PET-OMat-S (machine-learned potential) predicts that Mo₃MnInSnC₂ in P3m1, No. 156 ((2,2) superlattice) has a volume of 14 Å³/atom.